Calculations on an O atom (bonded to 1 In, 1 Ga and 1 Zn; 2.77 Å from the defect) at an O vacancy holding one H (charge +1; as H on metal; the missing O was bonded to 2 Ga and 2 Zn; nearest metals Ga at 1.8 Å, Ga at 1.9 Å, Zn at 2.6 Å, Zn at 3.3 Å and Zn at 3.6 Å) in underdense amorphous InGaZnO$_4$ of density 5.24 g/cm³ with HSE06 on r²SCAN geometries (remark: such values missed their lab check; a learned potential made the glass) yield a ¹⁷O C_Q of 4.92 MHz.